Computed values

PBEsol gives CoPd₅Si₃ (cobalt palladium silicide) in #38 (remark: the magnetic order is undecided) a net moment of 0.09 μB per atom.

r2SCAN predicts that MgZrB₂O₆ in #15 has a net moment of 0.00 μB per atom.

r2SCAN gives Fe₉Sn intermetallic in #2 a net moment of 2.34 μB per atom.

PBEsol predicts that CoV₂N₃ (cobalt vanadium nitride) in #166 has a net moment of 0.00 μB per atom.

HSE06 gives β-cristobalite SiO2 in I-42d a net moment of 0.00 μB per atom.

r²SCAN+rVV10 predicts that 2H-VS2 in P63/mmc has a net moment of 0.00 μB per atom.

r²SCAN+U+rVV10 predicts that SnCrSeO₄ in #1 has a net moment of 0.03 μB per atom.

r²SCAN+rVV10 gives Al₂Te₅ (aluminum telluride) in #12 a net moment of 0.00 μB per atom.

r2SCAN predicts that magnesium orthosilicate in #44 has a net moment of 0.00 μB per atom.

r2SCAN predicts that Fe₅Be₂Si (iron beryllium silicide) in #140 has a net moment of 1.48 μB per atom.

r²SCAN+rVV10 gives SiTeSe in P42/nmc a net moment of 0.00 μB per atom.

r2SCAN gives Sr₆Nb₄O₁₅ (strontium niobium oxide) in #2 (remark: the magnetic order is undecided) a net moment of 0.08 μB per atom.

r2SCAN predicts that Ca4O3 in P4/mmm has a net moment of 0.00 μB per atom.

r2SCAN predicts that CoNi3Si2 in P21/m has a net moment of 0.00 μB per atom.

r2SCAN predicts that Cu₂IrO₅ (copper iridium oxide) in #15 has a net moment of 0.00 μB per atom.

r²SCAN+rVV10 predicts that Zr2OSe3 in Pnma has a net moment of 0.00 μB per atom.

r2SCAN predicts that Ta2Mn3Fe in P4/mmm has a net moment of 0.00 μB per atom.

r2SCAN predicts that SrAgNbO₄ (strontium silver niobium oxide) in #1 has a net moment of 0.00 μB per atom.

r²SCAN+U gives VB2O4 in P21 a net moment of 0.00 μB per atom.

r²SCAN+rVV10 predicts that K2C2N8·2H2O in P21/c has a net moment of 0.00 μB per atom.

r²SCAN+rVV10 predicts that TlBaF5 in Pmn21 has a net moment of 0.00 μB per atom.

r²SCAN+rVV10 predicts that Al₅BiP₄ (aluminum bismuth phosphide) in #4 has a net moment of 0.00 μB per atom.

r2SCAN gives Sr₃La₂As₄ (strontium lanthanum arsenide) in #92 a net moment of 0.00 μB per atom.

r2SCAN predicts that CaRuInGe₂ (calcium ruthenium indium germanide) in #57 has a net moment of 0.00 μB per atom.